First-principles data

* Cu2CdSiS3Te (space group Cm): r2SCAN hole eff. mass (directional harmonic avg.) 0.802 mₑ
* tetragonal Y2O2Te (space group I4/mmm), under biaxial strain of -1% in the (110) plane: EV93 hole eff. mass (directional harmonic avg.) 0.434 mₑ
* monoclinic MgGaSiN3 (space group Cc), under biaxial strain of +2% in the (001) plane: r2SCAN hole eff. mass (directional harmonic avg.) 1.295 mₑ, ΔE vs. the undeformed cell 10.53 meV per atom, mean in-plane stress (negative in compression) 7.762 GPa
* orthorhombic CTe2 (space group Pbcn), (001) in-plane biaxial strain of +2.4%, no out-of-plane cell relaxation: rVV10 hole eff. mass (directional harmonic avg.) 0.463 mₑ, ΔE vs. the undeformed cell 2.572 meV per atom, mean in-plane stress (negative in compression) 0.474 GPa
* triclinic C14H4S12 (space group P-1): rVV10 (remark: doubtful) hole eff. mass (directional harmonic avg.) 1.408 mₑ
* orthorhombic BAlN2 (space group Pca21), under biaxial strain of +1.5% in the (001) plane: r2SCAN hole eff. mass (directional harmonic avg.) 0.651 mₑ, ΔE vs. the undeformed cell 6.328 meV per atom, mean in-plane stress (negative in compression) 8.782 GPa
* tetragonal ZnSn3O4 (space group I4mm): r2SCAN+D3(BJ) hole eff. mass (directional harmonic avg.) 1.010 mₑ
* trigonal ZrTi2Pt3Si3 (space group P3m1), under biaxial strain of +1% in the (0001) plane: PBEsol hole eff. mass (directional harmonic avg.) 0.661 mₑ, ΔE vs. the undeformed cell 3.224 meV per atom, mean in-plane stress (negative in compression) 3.057 GPa
* AgAlS2 (space group Pna21), -1.5% uniaxial strain along [001]: r2SCAN (remark: doubtful) hole eff. mass (directional harmonic avg.) 1.555 mₑ
* GaSiO3 (space group P-31m), +2.25% shear strain between [1-100] and [0001]: r2SCAN hole eff. mass (directional harmonic avg.) 0.604 mₑ, ΔE vs. the undeformed cell 0.679 meV per atom, tangential stress 0.962 GPa
* C27H20OSe2 (space group P-1): r2SCAN hole eff. mass (directional harmonic avg.) 4.873 mₑ
* orthorhombic SrZrO3 (space group Pnma), under biaxial strain of +3% in the (100) plane: PBEsol hole eff. mass (directional harmonic avg.) 0.806 mₑ, ΔE vs. the undeformed cell 20.99 meV per atom, mean in-plane stress (negative in compression) 7.782 GPa